LAK ΔSCF on r²SCAN geometries run on amorphous Ga-Zn-O with Ga:Zn = 5:1, Ga atom (with a share of the trapped electrons; neighbours O at 1.85, 1.89 and 1.92 Å; nearest metal Ga at 2.49 Å; 1.52 Å from the defect) at an O vacancy (charge 0; the missing O was bonded to 3 Ga; nearest metals Ga at 1.5 Å, Ga at 1.5 Å, Ga at 2.0 Å, Ga at 3.2 Å and Zn at 3.3 Å) (remark: not checked against measurements; a learned potential made the glass) finished: ΔBE(Ga 2p) relative to the Ga mean in the defect-free film = -0.78 eV